glassy Zn$_2$SiO$_4$, reaction Zn-O + H2 → Zn-H + H-O of one molecule with one Zn-O bond, lowest found in a search over such bonds
functional: r2SCAN on r2SCAN+rVV10 geometries
remark: barely checked against measurements; a learned potential made the glass; probably about 0.2 eV too low, to judge by coupled cluster on molecules; the search is unsure in glasses with a metal; reducing the cations instead may be far more favourable; the attacked bond doesn't fully break; a higher saddle may lie on the way
TS energy (relative to the isolated molecule and bare glass): 0.12 eV

titanium carbosilicide (Ti$_3$SiC$_2$) in P6$_3$/mmc, Sb-on-Ti substitution (SbTi), the lowest of the inequivalent sites
functional: r²SCAN
Bader charge on Sb: 0.87 e
local magnetic moment on Sb: 0 μB
relaxation volume: 8.0 Å^3
nearest Sb–C separation: 2.30 Å
nearest Sb–Si separation: 2.87 Å

amorphous mixed oxide of indium, gallium and zinc in the atomic proportions 5:1:6, O atom (of those within 4 Å) whose 1s level changes most at an O vacancy (charge 0)
functional: LAK with a full core hole on r2SCAN geometries
remark: such values missed their lab check; a learned potential made the glass; some sites may ionize in a larger cell; some sites include a lasting rearrangement of the glass
SD (1σ) of the shift in O K-edge XANES centroid energy over 26 sites: 0.21 eV
⟨ΔE$_{centroid}$⟩ (O K-edge XAS, same atom with defect minus without, mean over the 3 sites bonded to 1 Ga and 3 Zn): 0.10 eV
ΔE$_{centroid}$(O K-edge), defect minus pristine at the same atom, mean of 3 sites bonded to 2 In, 1 Ga and 1 Zn: -0.20 eV
⟨ΔE$_{centroid}$⟩ (O K-edge XAS, same atom with defect minus without, mean over the 5 sites bonded to 1 In and 3 Zn): -0.01 eV

Si DB backed by three N atoms near the interface of Si$_3$N$_4$ with the polar faces of GaN, 1.0 Å into the amorphous Si3N4 from interface 2, the N face, (000-1), of GaN against Si3N4, total charge 0, reaction: Si• + HF → Si-F + H
functional: RPBE
remark: one path at one site in one model; the released atom ends up bonded, not free; the top is that of the reactants' approach, before the bond breaks; not checked against measurements
E$_{TS}$ relative to neutral DB + HF(g): 0.62 eV

niobium(III) nitride (NbN) in P$\bar{6}$m2, Ni interstitial (Ni$_{\mathrm{i}}$)
functional: PBEsol on r2SCAN geometries
remark: not checked against measurements
solution energy of Ni relative to bulk Ni: 5.76 eV

aqueous reaction Si(NH$_2$)$_2$(OH)-NHSiH$_3$ + HF$_2$⁻ (Si–N scission, SiN_x cluster model), 2 further explicit waters, etchant at 1 mol/L, an alternative to the lowest path found, associative path
functional: PBE0-D3(BJ)/SMD//B3LYP-D4
remark: this method missed its lab check; ωB97M-V's Si-N barriers are far below those from measured etch rates
largest free energy barrier at 25 °C measured from the reactants or any preceding minimum: 78.5 kJ mol⁻¹

HCOOH* → COOH* + H* on Mo(321) already carrying 9.0 × 10¹⁴ CO/cm², 1.11 nm² cell
functional: harmonic transition-state theory on optB88-vdW//rev-vdW-DF2
remark: the same calculation in rev-vdW-DF2 missed its lab check on clean surfaces' barriers; the layer rearranges into a higher form than its reference, and a lower one may exist; the layer has a lower arrangement that the search missed; the search may have missed a lower arrangement of the layer
log10 of the reverse rate constant in s⁻¹ at 300 °C, per site at unit coverages: 5.4

non-crystalline Ga$_2$O$_3$, O atom (bonded to 3 Ga; 3.53 Å from the defect) (the lower in coupling of 2 such) at interstitial H (charge -1; as a hydroxyl; nearest metals Ga at 2.4 Å, Ga at 2.4 Å, Ga at 2.5 Å, Ga at 3.0 Å and Ga at 3.2 Å)
functional: HSE06 on r2SCAN geometries
remark: such values missed their lab check; a learned potential made the glass; metals trap two of the electrons
¹⁷O quadrupole coupling constant (C_Q): 5.60 MHz